PBE0-D3(BJ)//ωB97X-D3(BJ) predicts that gaseous Mo(NH2)Cl3 (remark: the singlet is spin-contaminated, so the true gap may be twice this) has an energy of the singlet relative to the triplet of 29.1 kJ/mol.

G0W0@ωB97X-D3(BJ)//ωB97X-D3(BJ) predicts that gaseous PhOMe (name: anisole) has a binding energy of occupied level 13 (counted from the highest, with levels of like energy grouped) of 19.8 eV.

r²SCAN+rVV10 gives one Br atom on free-standing graphene with a divacancy whose 4 rim atoms are replaced by N and O in turn (at the penetration transition state) (remark: bonds of the sheet break open; within the noise) a harmonic wavenumber of the guest with the sheet held still (3rd highest mode) of 51 cm-1.

LAK on r²SCAN geometries gives an O atom (bonded to 1 In and 4 Zn; 3.97 Å from the defect) at interstitial H (charge +1; as a hydroxyl; nearest metals Zn at 2.2 Å, Zn at 2.4 Å, Zn at 2.5 Å, Zn at 2.6 Å and Zn at 3.0 Å) in amorphous ternary oxide containing indium and zinc in a mole ratio of 1 to 5 (remark: such values missed their lab check; a learned potential made the glass; includes a lasting rearrangement of the glass) a quadrupole coupling C_Q of ¹⁷O of -2.18 MHz.